Pb$_{2}$Sb$_{2}$O$_{7}$ (space group Ima2), mobile holes (h⁺); r²SCAN + spin-orbit coupling; Seebeck coefficient at 600 K (doping 1e+18 per cm³): 778 μV/K; Seebeck coefficient at 600 K (doping 1e+19 per cm³): 580 μV/K; Seebeck coefficient at 600 K (doping 1e+20 per cm³): 382 μV/K; Seebeck coefficient at 600 K (doping 1e+21 per cm³): 186 μV/K
inverse spinel Zn$_{2}$SnO$_{4}$ (space group Imma), mobile holes (h⁺); HSE06 + spin-orbit coupling; Seebeck coefficient at 600 K (doping 1e+18 per cm³): 774 μV/K; Seebeck coefficient at 600 K (doping 1e+19 per cm³): 576 μV/K; Seebeck coefficient at 600 K (doping 1e+20 per cm³): 377 μV/K; Seebeck coefficient at 600 K (doping 1e+21 per cm³): 173 μV/K